compound  system  theory  result
antipolar Pbca phase of Hf0.5Zr0.5O2 with 6.25% Ti substitution on the cation sublattice  in-plane lattice fixed to the polar phase's (001) plane at +3% biaxial strain, most stable orientation of this phase, one Hf15Zr15Ti2O64 special quasirandom structure  r²SCAN+rVV10  mean Bader net atomic charge on titanium 2.34 e; mean Bader net atomic charge on hafnium 2.73 e; mean Bader net atomic charge on zirconium 2.69 e; mean Bader net atomic charge on oxygen -1.34 e
monoclinic (P21/c) ZrO2 with Ti on 6.25% of the cation sites  stress-free, one quasi-random Zr30Ti2O64 cell  r²SCAN+rVV10  mean Bader net atomic charge on titanium 2.35 e; mean Bader net atomic charge on zirconium 2.68 e; mean Bader net atomic charge on oxygen -1.33 e